Calculations on Pd on B's site in MgB7 in Imma with r2SCAN, against HSE06's band edges yield a donor transition level below the conduction band minimum of 0.52 eV, an acceptor charge transition level referenced to the VBM of 2.09 eV and a distance of the deepest charge transition level from the closer band edge of 0.95 eV.

With r2SCAN, against HSE06's band edges, we obtain for the Fe interstitial in X2-scandium monosilicate a donor transition level below the conduction band minimum of 1.33 eV, an acceptor charge transition level referenced to the VBM of 5.54 eV and a distance of the deepest charge transition level from the closer band edge of 2.83 eV.

With r2SCAN, against HSE06's band edges, we obtain for Ra on Y's site in Y2Mo4O15 in P21/c a donor transition level below the conduction band minimum of 3.63 eV, an acceptor charge transition level referenced to the VBM of 1.22 eV and a distance of the deepest charge transition level from the closer band edge of 1.22 eV.

Calculations on the N interstitial in ordered CdSe<sub>0.25</sub>S<sub>0.75</sub> in Pmn2<sub>1</sub> with r2SCAN, against HSE06's band edges yield a donor transition level below the conduction band minimum of 0.70 eV, an acceptor charge transition level referenced to the VBM of 1.96 eV and a distance of the deepest charge transition level from the closer band edge of 0.70 eV.

Calculations on a Mg vacancy in magnesium ditantalate in P4<sub>2</sub>/mnm with r2SCAN, against HSE06's band edges yield a donor transition level below the conduction band minimum of 3.64 eV, an acceptor charge transition level referenced to the VBM of 0.76 eV and a distance of the deepest charge transition level from the closer band edge of 0.76 eV.

With r2SCAN, against HSE06's band edges, we obtain for an Al interstitial in moganite-type aluminium orthophosphate a donor transition level below the conduction band minimum of 2.42 eV, an acceptor charge transition level referenced to the VBM of 5.68 eV and a distance of the deepest charge transition level from the closer band edge of 3.84 eV.

Calculations on interstitial C in Bi4As2Se3 in P-3m1 with r2SCAN+rVV10, against HSE06's band edges yield a donor transition level below the conduction band minimum of 0.07 eV, an acceptor charge transition level referenced to the VBM of 0.54 eV and a distance of the deepest charge transition level from the closer band edge of 0.24 eV.

With r2SCAN, against HSE06's band edges, we obtain for Ni on Ta's site in ferroelectric LiTaO3 in R3c a donor transition level below the conduction band minimum of 4.00 eV, an acceptor charge transition level referenced to the VBM of 1.38 eV and a distance of the deepest charge transition level from the closer band edge of 2.36 eV.

Calculations on the F interstitial in Ag<sub>3</sub>InGa<sub>2</sub>Se<sub>6</sub> in I-4 with r2SCAN+rVV10, against HSE06's band edges yield a donor transition level below the conduction band minimum of 1.13 eV, an acceptor charge transition level referenced to the VBM of 0.14 eV and a distance of the deepest charge transition level from the closer band edge of 0.14 eV.

With r2SCAN+rVV10, against HSE06's band edges, we obtain for interstitial Cd in MgCdGe2As4 in I-4 a donor transition level below the conduction band minimum of 0.23 eV and a distance of the deepest charge transition level from the closer band edge of 0.27 eV.

Calculations on the Be interstitial in N-diniobium pentoxide in C2/m with a hydrogen-like model (on r2SCAN's band mass) (remark: a hydrogen-like estimate) yield a donor transition level below the conduction band minimum of 0.00 eV and a distance of the deepest charge transition level from the closer band edge of 0.01 eV.

Calculations on the Pd interstitial in Cu<sub>2</sub>HgSnSe<sub>2</sub>S<sub>2</sub> in C2 with r2SCAN, against HSE06's band edges yield a donor transition level below the conduction band minimum of 0.26 eV and a distance of the deepest charge transition level from the closer band edge of 0.25 eV.

Calculations on Bi on Se's site in Ag2CdSiSe2S2 in C2 with r2SCAN, against HSE06's band edges yield a donor transition level below the conduction band minimum of 1.07 eV, an acceptor charge transition level referenced to the VBM of 1.44 eV and a distance of the deepest charge transition level from the closer band edge of 0.65 eV.

With r2SCAN+rVV10, against HSE06's band edges, we obtain for interstitial Zn in Ag2CdSiSe3S in Cm a donor transition level below the conduction band minimum of 0.38 eV and a distance of the deepest charge transition level from the closer band edge of 0.38 eV.

Calculations on the Be interstitial in In<sub>4</sub>GeSe<sub>4</sub> in Pa-3 with r2SCAN, against HSE06's band edges yield a donor transition level below the conduction band minimum of 0.05 eV and a distance of the deepest charge transition level from the closer band edge of 0.05 eV.

With r2SCAN, against HSE06's band edges, we obtain for Rh on the B site in zinc-blende boron monophosphide in F-43m a donor transition level below the conduction band minimum of 1.19 eV, an acceptor charge transition level referenced to the VBM of 1.92 eV and a distance of the deepest charge transition level from the closer band edge of 0.77 eV.

With r2SCAN, against HSE06's band edges, we obtain for antisite Si on the P sublattice in Ca<sub>3</sub>Si<sub>2</sub>P<sub>4</sub> in P2<sub>1</sub>/c a donor transition level below the conduction band minimum of 1.51 eV, an acceptor charge transition level referenced to the VBM of 0.58 eV and a distance of the deepest charge transition level from the closer band edge of 0.58 eV.

With r2SCAN, against HSE06's band edges, we obtain for Mg on the Y site in La<sub>3</sub>YO<sub>6</sub> in R-3 a donor transition level below the conduction band minimum of 4.41 eV, an acceptor charge transition level referenced to the VBM of 1.03 eV and a distance of the deepest charge transition level from the closer band edge of 1.03 eV.

Calculations on interstitial Mg in wurtzite InAs in P63mc with a hydrogen-like model (on r2SCAN+rVV10's band mass) (remark: a hydrogen-like estimate) yield a donor transition level below the conduction band minimum of 0.00 eV and a distance of the deepest charge transition level from the closer band edge of 0.01 eV.

Calculations on Sb on Zr's site in Pb3ZrTi2O9 in Pmm2 with r2SCAN, against HSE06's band edges yield a donor transition level below the conduction band minimum of 0.51 eV, an acceptor charge transition level referenced to the VBM of 2.87 eV, a distance of the deepest charge transition level from the closer band edge of 0.51 eV, a defect emission peak energy of 2.47 eV and a classical energy barrier to non-radiative capture at the defect of 2.72 eV.

Calculations on the H interstitial in Cd<sub>5</sub>ZnO<sub>6</sub> in C2/m with a hydrogen-like model (on r2SCAN's band mass) (remark: a hydrogen-like estimate) yield a donor transition level below the conduction band minimum of 0.00 eV and a distance of the deepest charge transition level from the closer band edge of 0.00 eV.

Calculations on Co on the Ag site in Ag<sub>3</sub>Cu<sub>3</sub>P<sub>2</sub>S<sub>8</sub> in P1 with r2SCAN, against HSE06's band edges yield a donor transition level below the conduction band minimum of 1.39 eV, an acceptor charge transition level referenced to the VBM of 2.23 eV and a distance of the deepest charge transition level from the closer band edge of 0.95 eV.

Calculations on the Ni interstitial in ordered Zr<sub>0.75</sub>Ti<sub>0.25</sub>O<sub>2</sub> in I-42m with r2SCAN, against HSE06's band edges yield a donor transition level below the conduction band minimum of 0.90 eV and a distance of the deepest charge transition level from the closer band edge of 1.79 eV.

Calculations on Mo on the As site in realgar (arsenic monosulfide) with r2SCAN+rVV10, against HSE06's band edges yield a donor transition level below the conduction band minimum of 1.44 eV, an acceptor charge transition level referenced to the VBM of 1.60 eV, a distance of the deepest charge transition level from the closer band edge of 0.82 eV, a defect emission peak energy of 1.30 eV and a classical energy barrier to non-radiative capture at the defect of 3.14 eV.